Ba3YNb2O9 (barium yttrium niobium oxide) (space group P-3m1), neutral Nb self-interstitial, 30-atom cell
functional: OFR2
density of states within about 0.4 eV of the Fermi level: 0.221 states/eV per atom

TiV2 intermetallic (space group Fd-3m), neutral vacant vanadium site, 24-atom cell
functional: optB88-vdW
density of states within about 0.4 eV of the Fermi level: 1.582 states/eV per atom

Cu3Au-type Pt3Sn, Al-on-Pt substitution, 1 in 24
functional: LDA
density of states within about 0.4 eV of the Fermi level: 0.389 states/eV per atom

Zr2NiAu3Al2 intermetallic (space group P3m1)
functional: LDA
density of states within about 0.4 eV of the Fermi level: 0.495 states/eV per atom

F4 Ir1 O2 Rb2 (space group C2/m)
functional: PBEsol
density of states within about 0.4 eV of the Fermi level: 0.371 states/eV per atom
spin polarisation near the Fermi level: 62.24 %
largest spin moment on one atom: 0.335 μB

Nb2Mn3Ge (niobium manganese germanide) (space group R-3m), neutral vacant Mn site, 24-atom cell
functional: HSEsol
density of states within about 0.4 eV of the Fermi level: 0.703 states/eV per atom
spin polarisation near the Fermi level: 6.45 %
largest spin moment on one atom: 3.720 μB

SrZn4Si3 (strontium zinc silicide) (space group P4/mmm), neutral Zn self-interstitial, 32-atom cell
functional: HSE06
density of states within about 0.4 eV of the Fermi level: 0.167 states/eV per atom

ZrIr2In intermetallic (space group I4/mmm), Sn-on-In substitution, 1 in 8
functional: BLYP
density of states within about 0.4 eV of the Fermi level: 0.279 states/eV per atom

Ge1 Ni2 P1 Y1 (space group I4mm)
functional: r2SCAN
density of states within about 0.4 eV of the Fermi level: 0.491 states/eV per atom

AuSn3Te4 (gold tin telluride) (space group R3m)
functional: r2SCAN+SOC
density of states within about 0.4 eV of the Fermi level: 0.352 states/eV per atom

C1 Ge1 Si1 (space group P1), Sb-on-Ge substitution (site 3 of 4), 1 in 8
functional: MS1
density of states within about 0.4 eV of the Fermi level: 0.150 states/eV per atom

P1 Se3 Te4 Y8 (space group R-3m)
functional: optPBE-vdW
density of states within about 0.4 eV of the Fermi level: 0.431 states/eV per atom

La3GaO (lanthanum gallium oxide) (space group C2/m), neutral vacant La site (15-fold site), 30-atom cell
functional: AM05
density of states within about 0.4 eV of the Fermi level: 0.992 states/eV per atom

ordered Ge2.5Si1.5C3 (space group Cm)
functional: PBEsol
density of states within about 0.4 eV of the Fermi level: 0.114 states/eV per atom

SrMg2Rh2 intermetallic (space group I4/mmm), neutral H interstitial defect, 25-atom cell
functional: mTASK
density of states within about 0.4 eV of the Fermi level: 0.303 states/eV per atom

Zr2Ta2AlC3 (zirconium tantalum aluminum carbide) (space group P3m1), Ge-on-C substitution (site 4 of 6), 1 in 24
functional: PBEsol
density of states within about 0.4 eV of the Fermi level: 0.357 states/eV per atom

HfZr2MoC4 (hafnium zirconium molybdenum carbide) (space group R3m), neutral Zr-on-Hf antisite defect, 32-atom cell
functional: r2SCAN-L
remark: doubtful: the cells may differ in a second way, such as a distortion that only some of them made, so their differences needn't come from the stated change
density of states within about 0.4 eV of the Fermi level: 0.260 states/eV per atom

Ni9In2Sb (space group P4/mmm), neutral In-on-Ni antisite (site 4 of 4), 48-atom cell
functional: PBEsol
density of states within about 0.4 eV of the Fermi level: 0.918 states/eV per atom
net spin moment of the cell: 0.000 μB
largest spin moment on one atom: 0.000 μB

Sc6Ga2O (scandium gallium oxide) (space group Fm-3m), neutral Ga-on-Sc antisite defect, 36-atom cell
functional: r2SCAN
density of states within about 0.4 eV of the Fermi level: 0.922 states/eV per atom

TiTa5 intermetallic (space group P21/m), Hf-on-Ti substitution, 1 in 4
functional: r2SCAN
density of states within about 0.4 eV of the Fermi level: 1.342 states/eV per atom

ZrNbSb (space group Pnma)
functional: r2SCAN+D3(BJ)-ATM+SOC
density of states within about 0.4 eV of the Fermi level: 0.450 states/eV per atom

B2 Ge1 Ta5 (space group Fmmm), Nb-on-Ta substitution (4-fold site), 1 in 20
functional: PBEsol
density of states within about 0.4 eV of the Fermi level: 0.340 states/eV per atom

AgCu7 intermetallic (space group P2/m), neutral vacant Ag site, 32-atom cell
functional: PBEsol
density of states within about 0.4 eV of the Fermi level: 0.298 states/eV per atom

alpha-NbPd3
functional: HSE06
density of states within about 0.4 eV of the Fermi level: 0.350 states/eV per atom